Within DFT-PBEsol, the point defect I_{Se} in Pd5Se2 [P-1] (1 in 8) is found to have an energy of substitution of 0.95 eV.

Within rev-vdW-DF2, the point defect Ru_{Ti} in rock-salt titanium monocarbide (1 in 16) (remark: doubtful: it includes the strain energy of another functional's geometry) is found to have an energy of substitution of 3.39 eV.

S substituting for Te in GaSiTe4 [I-4] (1 in 20) was studied in optB88-vdW (remark: doubtful: it includes the strain energy of another functional's geometry), where its energy of substitution equals -0.83 eV.

Within DFT-PBEsol, the point defect S_{O} (next to 2 Ir) in pyrochlore yttrium iridate (1 in 28) is found to have an energy of substitution of 3.02 eV.

Zn substituting for Pt in A15 Mo3Pt [Pm-3n] (1 in 8) was studied in PET-OMat-S (machine-learned potential), where its energy of substitution equals 0.78 eV.

Within r²SCAN+D3(BJ), Sc substituting for Hf (site 2 of 2) in Hf2Pt2S3Se5 [P3m1] (1 in 8) is found to have an energy of substitution of -0.10 eV.

Within DFT-PBEsol, the point defect In_{Sn} in SrSnGe [P3m1] (1 in 9) (remark: doubtful) is found to have an energy of substitution of -0.05 eV.

The point defect Sb_{Ta} in TaS2 (tantalum(IV) sulfide) [R-3m] (1 in 8) was studied in BEEF-vdW, where its energy of substitution equals 3.34 eV.

The point defect Ta_{Ti} (site 1 of 3) in ordered Hf0.5Ti1.5CAs [P3m1] (1 in 12) was studied in DFT-PBEsol, where its energy of substitution equals 0.29 eV.

Within DFT (r2SCAN), the point defect Pd_{Pt} (next to 8 Pt and 4 V) in V2Pt3 [I4/mmm] (1 in 15) is found to have an energy of substitution of 0.43 eV.

Within DFT (LDA), the point defect Ti_{Ga} in beta-gallium(II) selenide [P6_3/mmc] (1 in 16) (remark: doubtful: it includes the strain energy of another functional's geometry) is found to have an energy of substitution of 0.73 eV.

Within DFT (LDA), the point defect Te_{Sb} (site 2 of 4) in CdGa4Sb4Se [Cm] (1 in 12) (remark: doubtful: it includes the strain energy of another functional's geometry) is found to have an energy of substitution of 0.29 eV.